Computed values

Compound & System & Functional & Remark & Result \\
\hline
a-In–Ga–Zn–O with cation ratio In:Ga:Zn = 3:1:2 & O atom (neighbours Ga at 1.81 Å (which has 4 O), Zn at 1.90 Å (5 O), In at 2.23 Å (6 O); 3.4 Å from the defect) at an O vacancy (charge 0; the missing O was bonded to 2 In and 1 Ga; nearest metals In at 1.7 Å, In at 2.3 Å, Ga at 2.4 Å, Ga at 3.1 Å and Zn at 3.5 Å), 1 eV line broadening, absolute energy scale set by the measured peak of ZnO & r2SCAN with a full core hole & not checked against measurements; a learned potential made the glass; it may ionize in a larger cell & peak cross-section of the O K-edge absorption (1st of 3 peaks) 0.86 Mb; peak cross-section of the O K-edge absorption (2nd of 3 peaks) 0.86 Mb; peak cross-section of the O K-edge absorption (3rd of 3 peaks) 0.46 Mb \\
amorphous Si3N4 with 4.3×10¹⁴ cm⁻² NH2 and 4.3×10¹⁴ cm⁻² NH & RuO4 adsorbed on a full inhibitor layer of trichloro(propyl)silane (bound by Si(nPr)Cl3 + H* → SiC3H7Cl2* + HCl; 2.6 per nm²), less one molecule per cell,, 1.16 nm² slab cell, gas phase at 10 Pa & transition-state theory on r2SCAN+rVV10 & not checked against measurements; one patch of a glass that a learned potential made; the slab has a lower form; with estimated vibrations & log10 of the equilibrium fractional coverage by the intact molecule, ignoring reactions (250 °C) -6.3 \\
second intermediate in the aqueous oxidation of the Ga-As bond of Ga(OH)2(H2O)-AsH2 (a cluster model of GaAs) by H2O2 & 4 further explicit waters, etchant at 1 mol/L, multistep oxidation; at this point: with the bond whole and no new group other than water on the metal after the oxidant has split & ωB97M-V/SMD//B3LYP-D4 & - & Ga-As Wiberg bond order (bond to the leaving group) 0.62; intrinsic atomic orbital charge on the central Ga 1.19 e; intrinsic atomic orbital charge on the leaving As 0.83 e \\
wurtzite GaN with B on 12.5% of the cation sites & stress-free, one quasi-random Ga42B6N48 cell, single domain & r2SCAN+rVV10 & - & clamped-ion elastic constant C33 502 GPa \\
ZrO2 (Pca2₁) doped with Ge at 6.25% of the cation sublattice & Zr30Ge2O64 SQS (one configuration), (111) film strained biaxially by +1%, collective polarization reversal, anions crossing the cation planes, Pbcm-mediated & r2SCAN+rVV10 & - & volume per cation site (at the transition state) 33.45 Å³; computed band gap (at the transition state) 3.99 eV \\
gaseous MoOBr & name: bromooxomolybdenum & B2GP-PLYP-D3(BJ)//ωB97X-D3(BJ) & not checked against measurements; a ground state's spin is unsure & adiabatic electron affinity 1.49 eV; anion vertical detachment energy 1.51 eV \\
bare Mo(110) surface & MoCl5 adsorbed on a full inhibitor layer of CF3COOH (bound by CF3COOH → C2OF3* + O* + ½ H2; 3.9 per nm²), less one molecule per cell,, lateral cell area: 1.54 nm² & optB88-vdW//r2SCAN+rVV10 & not checked against measurements; the inhibitors move aside, over an unknown barrier & molecular adsorption energy (negative if bound) -1.78 eV \\
substitutional N on the O site in amorphous In-Ga-O (In:Ga = 3:1) & O site originally coordinated by two Ga at 1.84 and 1.88 Å and one In at 2.18 Å & HISS & a learned potential made the glass; not checked against measurements, and a related check on crystals missed; one site in one model & reaction energy of filling the O vacancy (negative if favourable) (from ½N2, charge 0 when empty and -1 when filled, Fermi level at the conduction band minimum) -0.48 eV; reaction energy of filling the O vacancy (negative if favourable) (from ½N2, charge +2 when empty and -1 when filled, Fermi level at the conduction band minimum) -0.82 eV \\
the asymmetric 52.2° grain boundary (3 -4 0)/(2 -11 10) (Σ75) in fcc Ag & - & LAK + Landauer transport & the same calculation in r2SCAN missed its lab check; a form of nearly equal energy has another resistance; a lower structure may exist; may depend on the cell's size; may not be converged & specific resistance 0.175 fΩ m²; mean electron reflection probability 13.6 %; Landauer conductance per area 0.7802 ×10¹⁵ S/m² \\
native copper oxide modeled as Cu2O(100) with 5.6 bridging OH nm⁻² & tricarbonyl(trimethylenemethane)ruthenium adsorbed on a full inhibitor layer of aniline (bound by aniline + OH* → C6H6N* + H2O; 4.2 per nm²), less one molecule per cell,, 1.43 nm² slab cell, gas phase at 10 Pa & transition-state theory on r2SCAN+rVV10 & not checked against measurements; with estimated vibrations & log10 of the equilibrium fractional coverage by the intact molecule, ignoring reactions (250 °C) -8.0 \\
aqueous [Cu(C2H8N2)2(H2O)2]²⁺ & octahedral, doublet, ligand bound by 4 amine N; ligand, in any protonation state: ethylenediamine & ωB97M-V/SMD//B3LYP-D4 with no outer waters & - & Wiberg bond order from Cu to the ligand's amine N 0.23; Wiberg bond order from Cu to water 0.04 \\
amorphous In-Ga-Zn oxide (In:Ga:Zn = 5:1:6) & In atom (bonded to 6 O; 3.03 Å from the defect) at an O vacancy holding one H (charge -1; as H on metal; the missing O was bonded to 2 In and 2 Zn; nearest metals Zn at 1.8 Å, In at 2.0 Å, Zn at 2.3 Å, In at 2.7 Å and In at 3.7 Å) & r2SCAN meta-GGA & not checked against measurements; a learned potential made the glass; it may ionize in a larger cell; metals trap two of the electrons, and in HSE06 such forms are almost never as stable as charge +1; without the cell's charged background, about 0.2 eV higher per unit of positive charge; with the core hole its sign may differ & initial-state In 1s binding-energy shift (relative to its element's mean in the defect-free film) 0.18 eV; initial-state In 1s binding-energy shift (relative to the same atom without the defect) 0.01 eV \\